First-principles data

compound  space group  case  theory  remark  calculated energy gap [eV]
FeCl2  R-3m  -  LDA (VWN)  -  0.0
diamond-cubic Ge  Fd-3m  -  HSEsol  doubtful: the step to a band edge, which was taken from another method's bands, may not hold here  0.7
Ge3SSe5  P3m1  using the Sn3SSe5 cell parameters  rev-vdW-DF2  -  0.0
ReRu  Pm-3m  -  DFT-LDA  -  0.0
MgHg2ZnSe4  Pmm2  on the lattice of MgHg2ZnS4  DFT (PBE)  -  0.5
HfSnS2Se2  P3m1  -  DFT (PBE)  -  0.6
ordered Hf0.25Zr0.75Si  Pmm2  -  DFT-LDA  -  0.0
layered α-LiAlO2  -  (11-20) biaxial strain, ε = -0.5%  HSE06@PBE  -  8.8
LiAgCl2  Pmn21  -  HSE06@PBE  -  3.9
CdZnF4  Cmmm  at 3 GPa  GW (G₀W₀@PBE)  -  6.1
TiSiO4  P-4m2  at a pressure of 5 GPa  DFT (PBEsol)  doubtful  3.1
MgGeSn2N4  C2  +4.5% shear deformation between [001] and [010]  PBE+D3  doubtful: the cell isn't fully relaxed  0.8
Ti3SiO8  C2/m  -  r2SCAN meta-GGA  -  1.9
Ti2N2O  Cmc2_1  -  PBE0  -  3.9
Fe2Co2Ni  R3m  -  DFT (PBEsol)  -  0.0
ordered RbSnCl1.5I1.5  Pmmm  at a pressure of 1 GPa  DFT (PBE)  -  0.0